First-principles data

Q: What does PBEsol+D3(BJ) give for the (001) surface plane of alpha-cristobalite germanium oxide (space group P41212, #92) (film thickness 5.4 Å) (remark: doubtful: it includes the strain energy of another functional's geometry)?
A: The surface energy σ is 1.70 J/m^2.

Task: estimate the PBEsol result for the (11-20) surface plane of hexagonal ScGa3C3 (space group P-6m2, #187) (film thickness 8.6 Å).
Answer: surface energy σ -0.07 J/m^2

Q: What does PBEsol give for the (110) surface plane of orthorhombic Li7Sn2 (space group Cmmm, #65) (film thickness 11.9 Å)?
A: The surface energy σ is 1.09 J/m^2.

Task: estimate the LDA result for the (110) surface plane of tetragonal CoNiGeSi (space group P4mm, #99) (film thickness 4.4 Å).
Answer: surface energy σ 1.38 J/m^2

Task: estimate the PBE result for the (110) surface plane of cubic CrIrCoPb (space group F-43m, #216) (film thickness 6.7 Å) (remark: doubtful).
Answer: surface energy σ 1.06 J/m^2

Q: What does PBEsol give for the (110) surface plane of tetragonal InLiO (space group P4/mmm, #123) (film thickness 10.7 Å) (remark: doubtful: it includes the strain energy of another functional's geometry)?
A: The surface energy σ is 0.54 J/m^2.

Q: What does PBE give for the (11-20) surface plane of trigonal InAlAsSb (space group P3m1, #156) (film thickness 8.6 Å)?
A: The surface energy σ is 0.42 J/m^2.

Q: What does WC give for the (100) surface plane of orthorhombic MgCd2S3 (space group Pmn21, #31) (film thickness 4.1 Å) (remark: doubtful: it includes the strain energy of another functional's geometry)?
A: The surface energy σ is 0.46 J/m^2.

Q: What does PBEsol give for the (100) surface of CaPd2P2 (space group I4/mmm) (8.2 Å film)?
A: The surface energy σ is 1.09 J/m^2.

Q: What does r²SCAN give for the (001) surface plane of pyrite-type nickel disulfide (space group Pa-3, #205) (film thickness 5.5 Å) (remark: doubtful: it includes the strain energy of another functional's geometry)?
A: The surface energy σ is 0.17 J/m^2.

Q: What does PBEsol give for the (001) surface plane of galena (lead sulphide) (film thickness 11.8 Å)?
A: The surface energy σ is 0.22 J/m^2.

Q: What does PBE give for the (010) surface of Al4P3As (space group Cm) (3.9 Å film)?
A: The surface energy σ is 0.66 J/m^2.

Task: estimate the MACE-MPA-0 (machine-learned potential) result for the (10-10) surface plane of hexagonal Hf3Sb2S3 (space group P-62m, #189) (film thickness 18.8 Å).
Answer: surface energy σ 1.19 J/m^2

Q: What does PET-MAD-S 1.6 (machine-learned potential) give for the (0001) surface plane of hexagonal Ir3Pt (space group P63/mmc, #194) (film thickness 4.5 Å)?
A: The surface energy σ is 2.13 J/m^2.

Q: What does r²SCAN give for the (11-20) surface plane of trigonal In3P2As (space group P3m1, #156) (film thickness 10.5 Å)?
A: The surface energy σ is 0.66 J/m^2.

Q: What does LDA give for the (100) surface plane of C54-titanium disilicide (film thickness 7.1 Å) (remark: doubtful: it includes the strain energy of another functional's geometry)?
A: The surface energy σ is 2.45 J/m^2.

Task: estimate the PBEsol result for the (001) surface plane of rutile titania (film thickness 4.4 Å).
Answer: surface energy σ 2.10 J/m^2
Experiment gives TiO2 (rutile, P42/mnm) a mean surface energy of 2.2 J/m² (anhydrous surface).

Q: What does PBEsol give for the (001) surface plane of orthorhombic LaTiGe2 (space group Cmcm, #63) (film thickness 8.3 Å)?
A: The surface energy σ is 1.44 J/m^2.

Q: What does PBEsol give for the (100) surface plane of tetragonal HfSnO4 (space group P-421m, #113) (film thickness 7.3 Å) (remark: doubtful: it includes the strain energy of another functional's geometry)?
A: The surface energy σ is 1.38 J/m^2.

Task: estimate the PBE result for the (111) surface of fluorite CdF2 (space group Fm-3m) (12.7 Å film).
Answer: surface energy σ 0.32 J/m^2

Q: What does MACE-MPA-0 (machine-learned potential) give for the (110) surface plane of tetragonal MoFePt2 (space group P4/mmm, #123) (film thickness 3.8 Å)?
A: The surface energy σ is 2.20 J/m^2.

Task: estimate the LDA result for the (11-20) surface plane of wurtzite zinc telluride (space group P63mc, #186) (film thickness 8.7 Å) (remark: doubtful: it includes the strain energy of another functional's geometry).
Answer: surface energy σ 0.44 J/m^2
In experiments on ZnTe (F-43m), the surface energy is 0.56 J/m² ((110) face, fracture energy, fracture experiments).

Q: What does LDA give for the (110) surface plane of NaCl-type lithium hydride (film thickness 9.9 Å) (remark: doubtful: it includes the strain energy of another functional's geometry)?
A: The surface energy σ is 0.88 J/m^2.

Task: estimate the PBEsol result for the (100) surface plane of D022 tantalum trialuminide (film thickness 7.7 Å).
Answer: surface energy σ 2.18 J/m^2